Crystal, Case, Theory, Remark, Shortest Si-Cl bond distance [Å], Longest Si–Cl bond [Å], d(Si–O_surf) [Å], Adsorbate–surface Si–Si bond length [Å], Perpendicular height above the outermost heavy atom of the adsorbate-free substrate [Å]
"silicon (100) surface (2×1) whose dimers each carry one hydrogen atom and one OH group, with all the groups on the same side of the row", "Si atom (in Cl2Si; bonded to 2 Cl, and to O and Si of the surface) of reacted SiCl2 (turned into Cl2HOSi (with OH from the slab, on Si)), coverage 0.85 per nm²", r²SCAN+rVV10, "the surface is metastable, as it has a lower form; other products may be lower", 2.06, 2.08, 1.62, 2.34, 0.5